First-principles data

compound  space group  system  theory  calculated bandgap energy [eV]
Zn<sub>2</sub>PdTa  P4/mmm  (110) slab, slab thickness = 10.1 Å  r²SCAN  0.0
Ta<sub>2</sub>Zr<sub>3</sub>C<sub>5</sub>  C2/m  (100) slab, slab thickness = 14.0 Å  PBEsol  0.0